Computed values

## NbSn3S8 [No. 10], two-dimensional crystal, 2 layers
HSE06+D3(BJ) results
remark: doubtful: the cells may differ in a second way, such as a distortion that only some of them made, so their differences needn't come from the stated change
N(E) within ~0.2 eV of E_F: 0.135 states/eV per atom

## CaTiN2(1 0 0) [No. 59], 9.0 Å film
HISS results
computed lowest direct bandgap: 3.229 eV

## Mg4YPt2 [No. 136], neutral B interstitial, 28-atom cell
r2SCAN meta-GGA results
displacement d_max of the most displaced host atom: 0.624 Å

## LaAg8Zn4 [No. 139]
MACE-MPA-0 (machine-learned potential) results
enthalpy of formation: -0.17 eV per atom

## BaLaCuO4 [No. 107], neutral vacancy on the Cu sublattice, 35-atom cell
SOGGA results
N(E) within ~0.4 eV of E_F: 0.311 states/eV per atom

## ordered In0.6Ga0.4As0.4Sb0.6 [No. 22]
r2SCAN meta-GGA results
unit-cell edge length a: 6.198 Å
cell parameter along the b axis: 6.199 Å
c: 31.17 Å

## Ag2PdCoF6 [No. 2]
EV93 results
remark: doubtful: the gap is so narrow that the bands may be inverted
reciprocal of the direction-averaged inverse hole effective mass: 7.990 m_e

## CsRbScAgF6 [R3]
r2SCAN meta-GGA results
remark: doubtful
reciprocal of the direction-averaged inverse hole effective mass: 2.708 m_e